Calculations on a surface Ge atom (bonded to 6 O; 1.1 Å below the surface's top heavy atom; one of 6 alike) of bare rutile-phase GeO2 (110) substrate with r2SCAN+rVV10 yield a shortest Ge–O bond length of 1.79 Å and a max. Ge-O bond distance of 1.99 Å.